Calculated properties

According to one-shot HSE06 on r2SCAN+rVV10 orbitals and geometries, an M-phase (P21/c) Hf0.5Zr0.5O2 (011) film with 8 layers of metal ions and vacuum on both sides (38 Å² in-plane cell with alternate Hf and Zr layers, 1 O replaced by 1 × 2 Cl at each of the two surfaces) (remark: not checked against measurements; the k-mesh can miss a band edge) has an ionisation potential referenced to the higher of the two faces' vacuum levels of 9.27 eV, a surface ionization potential on the side where the vacuum level lies lower of 9.23 eV, a depth of the conduction band minimum below the higher of the two surface vacuum levels of 3.93 eV, an electron affinity of the surface with the lower vacuum level of 3.89 eV and a calculated band-gap energy (counting any surface states) of 5.34 eV.